Computed values

According to r2SCAN+rVV10, BaCd2P2 [P-3m1] (300 K) has a lattice thermal conductivity of 5.6 W/(m K), an isotopically pure lattice thermal conductivity of 5.8 W/(m K), a lattice thermal conductivity in 100 nm grains of 3.4 W/(m K), a lattice thermal diffusivity of 3.6 mm²/s, an isochoric heat capacity of 1.55 MJ/(m³ K) and a heat capacity weighted anharmonic linewidth percent of frequency of 1.2.
At the r²SCAN level, MgHg2Te3 [Cmc2_1] shows a powder d of 80.6 pm/V, a largest d with pump and harmonic polarised alike of 162 pm/V and a Miller ratio of 0.172 pm/V.